DFT results

| Formula | Symmetry | System | Method | Remark | Result |
|---|---|---|---|---|---|
| Y2Pt3ZnGa4 | #21 | - | r2SCAN meta-GGA | - | density of states within about 0.4 eV of the Fermi level 0.476 states/eV per atom |
| LaHfNbN3 | #11 | - | r2SCAN meta-GGA | - | formation energy -1.61 eV/atom |
| RbF2 | #139 | Cs incorporated on the Rb sublattice, site fraction 1/8 | r2SCAN meta-GGA | - | substitution energy -0.23 eV |
| TaAsO5 (100) surface | #85 | slab thickness = 13.3 Å | HSE06 hybrid DFT | - | computed smallest direct gap 4.587 eV |
| Mg2InBi | Pmmn | (100) surface, 8.0 Å film | DFT-LDA | - | computed band gap 0.00 eV |
| Zr2Fe3Ge | #194 | - | PBEsol+DMFT | - | largest lasting moment of a d shell in the paramagnet 1.160 μB; largest instantaneous moment of a d shell 2.081 μB |
| La8P3NTe4 | #166 | neutral missing Te atom (site 2 of 2), calculated in a cell of 32 atoms | r2SCAN meta-GGA | - | mean outward shift of the defect site's first shell of neighbours -0.040 Å; largest shift of a host atom 0.076 Å |
| Sc4PdGa3 | #25 | neutral missing Ga atom (site 3 of 3), 32-atom supercell, elemental reference states | r2SCAN+SOC | - | formation energy 2.15 eV |
| YNi3Ga2 | P6/mmm | - | DFT (PBEsol) | - | density of states within about 0.4 eV of the Fermi level 0.552 states/eV per atom |
| MnRuSe2 | #115 | sheet, N = 4 layers | PBEsol+DMFT | - | largest lasting moment of a d shell in the paramagnet 2.867 μB; largest instantaneous moment of a d shell 3.257 μB |
| Mg3Ag2Ga9 | #71 | - | r2SCAN meta-GGA | - | density of states within about 0.4 eV of the Fermi level 0.258 states/eV per atom |
| Mn5Si3 | #193 | Sb incorporated on the Si sublattice, 16.7% Sb substitution | N12 | - | density of states within about 0.4 eV of the Fermi level 0.965 states/eV per atom; spin polarisation near the Fermi level 0.75 %; net spin moment of the cell 20.5 μB; largest spin moment on one atom 3.088 μB |
| MoMnFeAl | #216 | Cd incorporated on the Mn sublattice, site fraction 1/8 | DFT (PBEsol) | - | density of states within about 0.4 eV of the Fermi level 0.582 states/eV per atom |
| Cu3AuAg2In4Sn2 | Fmm2 | - | DFT-LDA | - | density of states within about 0.4 eV of the Fermi level 0.333 states/eV per atom; energy of mixing from Au2AgIn2Sn and Cu2AgIn2Sn in the P-4m2 structure 2.329 meV/atom |
| Rb2YScS4 (11-20) surface | #164 | slab thickness = 3.9 Å | DFT-LDA | doubtful: it includes the strain energy of another functional's geometry | surface energy 0.53 J/m2 |
| ordered Ba1.5Sr1.5SnTe4 | #6 | - | DFT (PBEsol) | - | volume 37.7 Å³/atom |
| Ba4Ru3O10 | #64 | In incorporated on the Ru sublattice (site 1 of 2), site fraction 1/6 | r2SCAN meta-GGA | - | density of states within about 0.4 eV of the Fermi level 0.242 states/eV per atom; spin polarisation near the Fermi level -65.66 %; net spin moment of the cell 9 μB; largest spin moment on one atom 1.452 μB |
| Heusler TiCu2Al | - | Nb incorporated on the Cu sublattice, site fraction 1/16 | r2SCAN meta-GGA | - | substitution energy 1.27 eV |
| BaSr2Fe2SnO9 | #164 | - | MACE-MPA-0 (machine-learned potential) | - | volume 13.0 Å³/atom |
| ordered CuBS0.5Se1.5 | #5 | Zn incorporated on the Cu sublattice, site fraction 1/8 | r2SCAN meta-GGA | - | substitution energy 1.38 eV |
| MoCr2 (10-10) surface | #194 | slab thickness = 12.4 Å | HSE06 hybrid DFT | doubtful: it includes the strain energy of another functional's geometry | surface energy 3.20 J/m2 |
| Ir2Cu3Al3 | P3m1 | - | SevenNet-0 (machine-learned potential) | - | shear modulus (Hill average) 28.10 GPa; Young's modulus (Hill average) 77.97 GPa; elastic constant C11 176.2 GPa; elastic constant C12 113.2 GPa; elastic constant C13 75.06 GPa; elastic constant C33 165.2 GPa |
| ScNbPt2Sn2 | #31 | - | HSE06 hybrid DFT | - | computed smallest direct gap 1.200 eV; hole mass (harmonic mean over directions) 0.730 m_e |
| Ca4ZrPd5 | P4/mmm | (110) surface, 9.7 Å film | DFT (PBEsol) | - | computed band gap 0.00 eV |